Calculated properties

crystal, system, functional, remark, result
reaction Mo(PhEt)2* → Mo(cyclo[C(CHCH3)CHCHCHCHCH])(PhEt)* + H* on Mo(110) precovered with 4.6 CN per nm², "1.75 nm² cell, PhEt: ethylbenzene", optB88-vdW//rev-vdW-DF2, the same calculation in rev-vdW-DF2 missed its lab check on clean surfaces' barriers, "intrinsic activation energy of the surface step, from the adsorbed reactant 0.65 eV; transition-state energy relative to the separately adsorbed products 1.01 eV"
a-Al2O3 with an OH site density of 7.2 sites/nm², "reaction O-H* + PH2(tBu) → O-PH2* + isobutane (PH2(tBu) = (tert-butyl)phosphine), 1.11 nm² cell, gas at 10 Pa", transition-state theory on HSE06-D3(BJ)//r2SCAN+rVV10, r2SCAN+rVV10 missed its lab check on sticking probabilities; one patch of a glass that a learned potential made; other bonds change too; the slab has a lower form; with estimated vibrations, "log10 of the net turnover frequency in s⁻¹ at 150 °C, neglecting competing reactions -23.3; log10 of the net turnover frequency in s⁻¹ at 250 °C, neglecting competing reactions -18.8; log10 of the net turnover frequency in s⁻¹ at 350 °C, neglecting competing reactions -15.8; log10 of the net turnover frequency in s⁻¹ at 450 °C, neglecting competing reactions -13.5"
gas-phase ion-pair formation e⁻ + AcOEt → CH3CHOC(O)CH3⁺ + H⁻ + e⁻, parent molecule: ethyl acetate, B2GP-PLYP-D3(BJ)//ωB97X-D3(BJ), not checked against measurements, thermodynamic threshold (T = 0 K) 10.13 eV
clean (110) surface of RuAl, "surface Al atom (bonded to 6 Ru and 3 Al, and to O of the adsorbate; level with the adsorbate-free surface's top heavy atom) beside adsorbed atomic O, coverage 1.00 per nm²", r2SCAN ΔSCF on r2SCAN+rVV10 geometries, "its lab check passed, but had no case like this", Al 2p3/2 relative binding energy (substrate line set to zero) 0.38 eV; initial-state Al 2p3/2 chemical shift referenced to the substrate signal 0.37 eV; core-hole screening contribution to the Al 2p3/2 BE shift relative to the substrate signal 0.01 eV